Simulation summary

In4PAs3 (R-3m), (10-10) surface, 5.7 Å film
functional: r2SCAN
work function: 4.66 eV

Co5Si (P4/mmm), (110) surface, 5.4 Å film
functional: HSE06
remark: doubtful: the cells may be in different spin or electronic states, so their differences needn't come from the stated change
work function: 4.18 eV

HfZrAg (P4/nmm), (100) surface, 7.7 Å film
functional: HSE12
work function: 3.36 eV

B2 LaAg, (1 1 0) surface, 8.0 Å thick layer
functional: r2SCAN+SOC
work function: 2.96 eV

CeN (Fm-3m), (110) surface, 5.3 Å film
functional: optPBE-vdW
work function: 2.69 eV

AlB2 (P6/mmm), (10-11) surface, 14.2 Å thick layer
functional: optB88-vdW
work function: 4.37 eV

ScPdGa (Pnma), (001) surface, 7.5 Å film
functional: SOGGA
work function: 4.32 eV

ZrTi4Fe5 (P4/mmm), (1 1 0) surface, 4.2 Å thick layer
functional: PBEsol
work function: 4.12 eV